DFT results

When the vapor-phase oxidative addition (OA) step RhH(CO)₃ + CH₃CH₂I → RhH(C₂H₅)I(CO)₃ is calculated with ωB97X-D3(BJ), the ΔS‡(298 K, 1 bar) relative to separated reactants on the singlet surface is -173.0 J/(mol K) and the change in zero-point energy on going from the free reactants to the singlet transition state is 1.6 kJ/mol. We ran ωB97X-D3(BJ) on the gas-phase oxidative addition WCp2 + GeH4 → WH(GeH3)Cp2 and found that its S(TS) − S(separated reactants) at 298 K and 1 bar on the triplet path is -145.4 J/(mol K) and its zero-point component of ΔH‡ for the S = 1 pathway vs. separated reactants is 3.6 kJ/mol. When the gas-phase ligand exchange BBr2CH2CH3 + Zn(C2H5)2 → BBr(CH2CH3)2 + Zn(C2H5)Br is calculated with ωB97X-D3(BJ), the ΔS‡(298 K, 1 bar) relative to separated reactants on the singlet surface is -197.9 J/(mol K) and the change in zero-point energy on going from the free reactants to the singlet transition state is 4.1 kJ/mol. When the formation of Ir(N(CH₃)₂)Cl₂ and SiH₃Cl from IrCl₃ and SiH₃N(CH₃)₂ by gas-phase ligand exchange is calculated with ωB97X-D3(BJ), the ΔS‡(298 K, 1 bar) relative to separated reactants on the singlet surface is -212.0 J/(mol K) and the change in zero-point energy on going from the free reactants to the singlet transition state is 7.0 kJ/mol. We ran ωB97X-D3(BJ) on the reaction of Ru(CH₃O)F₄ with CH₃OH to form Ru(CH₃O)₂F₃ and HF in the gas phase (remark: spin-contaminated) and found that its doublet TS entropy relative to isolated reactants (T = 298 K, p = 1 bar) is -185.5 J/(mol K) and its ZPE(TS) − ΣZPE(isolated reactants) for the doublet path is -2.8 kJ/mol. We ran ωB97X-D3(BJ) on the reaction of MoO(CH₃O)₂Cl₂ with CH₃OH to form MoO(CH₃O)₃Cl and HCl in the gas phase and found that its ΔS‡(298 K, 1 bar) relative to separated reactants on the singlet surface is -163.8 J/(mol K) and its change in zero-point energy on going from the free reactants to the singlet transition state is -7.8 kJ/mol. When the reaction of B(CH₃)₂(OH) with H₂O to form B(CH₃)(OH)₂ and CH₄ in the gas phase is calculated with ωB97X-D3(BJ), the ΔS‡(298 K, 1 bar) relative to separated reactants on the singlet surface is -156.8 J/(mol K) and the change in zero-point energy on going from the free reactants to the singlet transition state is 0.2 kJ/mol. When the gas-phase reaction of Zr(N(CH₃)₂)4 with Si₂H₆ to form Zr(N(CH₃)₂)3(SiH₃) and SiH₃N(CH₃)₂ is calculated with ωB97X-D3(BJ), the ΔS‡(298 K, 1 bar) relative to separated reactants on the singlet surface is -224.2 J/(mol K) and the change in zero-point energy on going from the free reactants to the singlet transition state is 17.4 kJ/mol. When the gas-phase reaction HfEt(OMe)3 → HfH(OMe)3 + C2H4 is calculated with PBE0-D3(BJ) (remark: not checked against measurements), the ΔS^‡ for one step at 298 K, 1 bar is -16 J/(mol K). When the silylation channel of the gas-phase CuI + Si₂Cl₆ reaction leading to Cu(SiCl₃) + SiCl₃I is calculated with ωB97X-D3(BJ), the ΔS‡(298 K, 1 bar) relative to separated reactants on the singlet surface is -166.2 J/(mol K) and the change in zero-point energy on going from the free reactants to the singlet transition state is 1.4 kJ/mol. We ran ωB97X-D3(BJ) on the metathesis reaction HfF₄ + SiH₂I₂ → HfF₃I + SiH₂FI in the gas phase and found that its ΔS‡(298 K, 1 bar) relative to separated reactants on the singlet surface is -160.9 J/(mol K) and its change in zero-point energy on going from the free reactants to the singlet transition state is 3.5 kJ/mol. When the silylation channel of the gas-phase MoBr₄ + SiH₂Cl₂ reaction leading to Mo(SiHCl₂)Br₃ + HBr is calculated with ωB97X-D3(BJ) (ωB97X-V for some structures), the S(TS) − S(separated reactants) at 298 K and 1 bar on the triplet path is -153.1 J/(mol K) and the zero-point component of ΔH‡ for the S = 1 pathway vs. separated reactants is -7.1 kJ/mol. When the protolytic ligand substitution of ReF₆(g) with CH₃CH(CH₃)OH(g) that produces Re(CH₃CH(CH₃)O)F₅(g) and releases HF(g) is calculated with ωB97X-D3(BJ), the doublet TS entropy relative to isolated reactants (T = 298 K, p = 1 bar) is -183.9 J/(mol K) and the ZPE(TS) − ΣZPE(isolated reactants) for the doublet path is 1.0 kJ/mol. We ran ωB97X-D3(BJ) on the gas-phase reaction Ru(cyclo[CHCHCHCHN])(EtCp) + C6H5OH → Ru(OC6H5)(cyclo[CHCHCHCHN]) + EtCpH (second reactant: a molecular model of a phenolic hydroxyl; surface modeled: an oxidised carbon mask, or a resist; EtCpH: 1-ethylcyclopentadiene) and found that its ΔS‡(298 K, 1 bar) relative to separated reactants on the singlet surface is -186.6 J/(mol K) and its change in zero-point energy on going from the free reactants to the singlet transition state is -12.8 kJ/mol. We ran ωB97X-D3(BJ) on the protolytic ligand substitution of GaF₃(g) with CH₃C(O)OH(g) that produces Ga(CH₃C(O)O)F₂(g) and releases HF(g) and found that its ΔS‡(298 K, 1 bar) relative to separated reactants on the singlet surface is -158.4 J/(mol K) and its change in zero-point energy on going from the free reactants to the singlet transition state is -0.1 kJ/mol. We ran ωB97X-D3(BJ) on gas-phase Ru(p-cymene)(chd) + OH ⟶ Ru(cyclo[C(CH(CH₂)(CH₃))CHCHC(CH₃)CHCH])(chd) + H₂O (chd: 1,3-cyclohexadiene, cymene: p-cymene) and found that its doublet TS entropy relative to isolated reactants (T = 298 K, p = 1 bar) is -139.8 J/(mol K) and its ZPE(TS) − ΣZPE(isolated reactants) for the doublet path is -5.8 kJ/mol. We ran ωB97X-D3(BJ) on the metathesis reaction MoI₄ + SiCl₄ → MoClI₃ + SiCl₃I in the gas phase and found that its S(TS) − S(separated reactants) at 298 K and 1 bar on the triplet path is -171.2 J/(mol K) and its zero-point component of ΔH‡ for the S = 1 pathway vs. separated reactants is 1.6 kJ/mol. When the gas-phase protolysis WO(CH3O)3Cl + CH3OH → WO(CH3O)4 + HCl is calculated with ωB97X-D3(BJ), the ΔS‡(298 K, 1 bar) relative to separated reactants on the singlet surface is -178.3 J/(mol K) and the change in zero-point energy on going from the free reactants to the singlet transition state is -6.2 kJ/mol. When the reaction of HfF₄ with PH₃ to form Hf(PH₂)F₃ and HF in the gas phase is calculated with ωB97X-D3(BJ), the ΔS‡(298 K, 1 bar) relative to separated reactants on the singlet surface is -135.9 J/(mol K) and the change in zero-point energy on going from the free reactants to the singlet transition state is -0.4 kJ/mol.